{"compound": "BaAu2SnBi", "space_group": "I-4m2, No. 119", "method": "r²SCAN+rVV10", "remark": "metallic, and in good metals electrons carry most of the heat", "ratio of bulk to shear moduli (K/G)": 4.17, "longitudinal wave velocity [km/s]": 2.90, "transverse speed of sound [km/s]": 1.24, "mean sound speed [km/s]": 1.40, "Debye temperature θD [K]": 138, "κ_min [W/m·K]": 0.33}
{"compound": "Mn4GeAs3", "space_group": "Pmm2", "method": "r2SCAN", "remark": "metallic, and in good metals electrons carry most of the heat", "ratio of bulk to shear moduli (K/G)": 1.40, "longitudinal wave velocity [km/s]": 4.48, "transverse speed of sound [km/s]": 2.71, "mean sound speed [km/s]": 3.00, "Debye temperature θD [K]": 346, "κ_min [W/m·K]": 0.83}
{"compound": "GaAlO3", "space_group": "R32, No. 155", "method": "r2SCAN", "ratio of bulk to shear moduli (K/G)": 1.91, "longitudinal wave velocity [km/s]": 8.88, "transverse speed of sound [km/s]": 4.93, "mean sound speed [km/s]": 5.50, "Debye temperature θD [K]": 785, "κ_min [W/m·K]": 2.4}
{"compound": "SrLa2Sn9", "space_group": "P4/mmm, No. 123", "method": "r2SCAN", "remark": "metallic, and in good metals electrons carry most of the heat", "ratio of bulk to shear moduli (K/G)": 1.97, "longitudinal wave velocity [km/s]": 3.58, "transverse speed of sound [km/s]": 1.97, "mean sound speed [km/s]": 2.20, "Debye temperature θD [K]": 216, "κ_min [W/m·K]": 0.46}
{"compound": "Y2Ag3Ga", "space_group": "Pmm2", "method": "r2SCAN", "remark": "metallic, and in good metals electrons carry most of the heat", "ratio of bulk to shear moduli (K/G)": 2.76, "longitudinal wave velocity [km/s]": 3.94, "transverse speed of sound [km/s]": 1.95, "mean sound speed [km/s]": 2.19, "Debye temperature θD [K]": 234, "κ_min [W/m·K]": 0.56}
{"compound": "Ca3In2Si4", "space_group": "C2/m, No. 12", "method": "r2SCAN", "remark": "metallic, and in good metals electrons carry most of the heat", "ratio of bulk to shear moduli (K/G)": 2.01, "longitudinal wave velocity [km/s]": 4.86, "transverse speed of sound [km/s]": 2.66, "mean sound speed [km/s]": 2.96, "Debye temperature θD [K]": 309, "κ_min [W/m·K]": 0.69}
{"compound": "MnRhZn", "space_group": "Cm, No. 8", "method": "r2SCAN", "remark": "metallic, and in good metals electrons carry most of the heat", "ratio of bulk to shear moduli (K/G)": 2.27, "longitudinal wave velocity [km/s]": 5.13, "transverse speed of sound [km/s]": 2.70, "mean sound speed [km/s]": 3.02, "Debye temperature θD [K]": 376, "κ_min [W/m·K]": 1.0}
{"compound": "ErPdSi", "space_group": "Pmmn, No. 59", "method": "r2SCAN", "remark": "metallic, and in good metals electrons carry most of the heat", "ratio of bulk to shear moduli (K/G)": 2.10, "longitudinal wave velocity [km/s]": 4.72, "transverse speed of sound [km/s]": 2.55, "mean sound speed [km/s]": 2.85, "Debye temperature θD [K]": 322, "κ_min [W/m·K]": 0.79}
{"compound": "MnAu2Zn", "space_group": "Fm-3m, No. 225", "method": "r2SCAN", "remark": "metallic, and in good metals electrons carry most of the heat", "ratio of bulk to shear moduli (K/G)": 5.08, "longitudinal wave velocity [km/s]": 3.46, "transverse speed of sound [km/s]": 1.37, "mean sound speed [km/s]": 1.55, "Debye temperature θD [K]": 183, "κ_min [W/m·K]": 0.54}
{"compound": "Ba2InSbTe5", "space_group": "Cmc21, No. 36", "method": "r²SCAN+rVV10", "ratio of bulk to shear moduli (K/G)": 1.89, "longitudinal wave velocity [km/s]": 3.12, "transverse speed of sound [km/s]": 1.74, "mean sound speed [km/s]": 1.93, "Debye temperature θD [K]": 174, "κ_min [W/m·K]": 0.33}
{"compound": "Ti5MnCo6", "space_group": "Cmmm, No. 65", "method": "r2SCAN", "remark": "metallic, and in good metals electrons carry most of the heat", "ratio of bulk to shear moduli (K/G)": 1.72, "longitudinal wave velocity [km/s]": 6.50, "transverse speed of sound [km/s]": 3.72, "mean sound speed [km/s]": 4.13, "Debye temperature θD [K]": 522, "κ_min [W/m·K]": 1.4}
{"compound": "Ir4InSn6", "space_group": "I-42m, No. 121", "method": "r2SCAN", "remark": "metallic, and in good metals electrons carry most of the heat", "ratio of bulk to shear moduli (K/G)": 2.41, "longitudinal wave velocity [km/s]": 4.17, "transverse speed of sound [km/s]": 2.16, "mean sound speed [km/s]": 2.41, "Debye temperature θD [K]": 259, "κ_min [W/m·K]": 0.61}
{"compound": "BaBi2F12", "space_group": "P-1, No. 2", "method": "r²SCAN+rVV10", "ratio of bulk to shear moduli (K/G)": 1.68, "longitudinal wave velocity [km/s]": 2.94, "transverse speed of sound [km/s]": 1.69, "mean sound speed [km/s]": 1.88, "Debye temperature θD [K]": 230, "κ_min [W/m·K]": 0.60}
{"compound": "NbMn3Ga2C2", "space_group": "P3m1, No. 156", "method": "r2SCAN", "remark": "metallic, and in good metals electrons carry most of the heat", "ratio of bulk to shear moduli (K/G)": 1.49, "longitudinal wave velocity [km/s]": 6.26, "transverse speed of sound [km/s]": 3.73, "mean sound speed [km/s]": 4.13, "Debye temperature θD [K]": 533, "κ_min [W/m·K]": 1.4}
{"compound": "Y4ScMg", "space_group": "P4/mmm", "method": "r2SCAN", "remark": "metallic, and in good metals electrons carry most of the heat", "ratio of bulk to shear moduli (K/G)": 1.78, "longitudinal wave velocity [km/s]": 4.37, "transverse speed of sound [km/s]": 2.48, "mean sound speed [km/s]": 2.75, "Debye temperature θD [K]": 263, "κ_min [W/m·K]": 0.53}
{"compound": "Rb3PtH5", "space_group": "P4/mbm, No. 127", "method": "r2SCAN", "ratio of bulk to shear moduli (K/G)": 2.00, "longitudinal wave velocity [km/s]": 2.57, "transverse speed of sound [km/s]": 1.41, "mean sound speed [km/s]": 1.57, "Debye temperature θD [K]": 173, "κ_min [W/m·K]": 0.41}
{"compound": "RhIrZn4Ge2", "space_group": "P-6m2, No. 187", "method": "r2SCAN", "remark": "metallic, and in good metals electrons carry most of the heat", "ratio of bulk to shear moduli (K/G)": 2.61, "longitudinal wave velocity [km/s]": 4.80, "transverse speed of sound [km/s]": 2.42, "mean sound speed [km/s]": 2.71, "Debye temperature θD [K]": 325, "κ_min [W/m·K]": 0.87}
{"compound": "ScPtGa2", "space_group": "Cmcm", "method": "r2SCAN", "remark": "metallic, and in good metals electrons carry most of the heat", "ratio of bulk to shear moduli (K/G)": 2.22, "longitudinal wave velocity [km/s]": 4.72, "transverse speed of sound [km/s]": 2.50, "mean sound speed [km/s]": 2.80, "Debye temperature θD [K]": 325, "κ_min [W/m·K]": 0.82}
{"compound": "alpha-Bi2O2(SeO3)", "space_group": "Aem2, No. 39", "method": "r²SCAN+rVV10", "ratio of bulk to shear moduli (K/G)": 2.02, "longitudinal wave velocity [km/s]": 3.33, "transverse speed of sound [km/s]": 1.82, "mean sound speed [km/s]": 2.03, "Debye temperature θD [K]": 241, "κ_min [W/m·K]": 0.62}
{"compound": "Ti3GaC", "space_group": "Pm-3m, No. 221", "method": "r2SCAN", "remark": "metallic, and in good metals electrons carry most of the heat", "ratio of bulk to shear moduli (K/G)": 1.55, "longitudinal wave velocity [km/s]": 7.62, "transverse speed of sound [km/s]": 4.49, "mean sound speed [km/s]": 4.97, "Debye temperature θD [K]": 611, "κ_min [W/m·K]": 1.6}
{"compound": "HfPd4Pt3", "space_group": "Immm, No. 71", "method": "r2SCAN", "remark": "metallic, and in good metals electrons carry most of the heat", "ratio of bulk to shear moduli (K/G)": 2.65, "longitudinal wave velocity [km/s]": 4.45, "transverse speed of sound [km/s]": 2.23, "mean sound speed [km/s]": 2.50, "Debye temperature θD [K]": 299, "κ_min [W/m·K]": 0.80}
{"compound": "Mg2ZrS4", "space_group": "Cmcm, No. 63", "method": "r2SCAN", "ratio of bulk to shear moduli (K/G)": 1.83, "longitudinal wave velocity [km/s]": 6.41, "transverse speed of sound [km/s]": 3.61, "mean sound speed [km/s]": 4.01, "Debye temperature θD [K]": 449, "κ_min [W/m·K]": 1.1}
{"compound": "CsAgP2O6", "space_group": "P21/c", "method": "r2SCAN", "ratio of bulk to shear moduli (K/G)": 2.75, "longitudinal wave velocity [km/s]": 3.67, "transverse speed of sound [km/s]": 1.82, "mean sound speed [km/s]": 2.04, "Debye temperature θD [K]": 238, "κ_min [W/m·K]": 0.63}
{"compound": "La5Sn2NTe", "space_group": "P4/mmm, No. 123", "method": "r²SCAN+rVV10", "remark": "metallic, and in good metals electrons carry most of the heat", "ratio of bulk to shear moduli (K/G)": 2.35, "longitudinal wave velocity [km/s]": 3.91, "transverse speed of sound [km/s]": 2.04, "mean sound speed [km/s]": 2.28, "Debye temperature θD [K]": 215, "κ_min [W/m·K]": 0.45}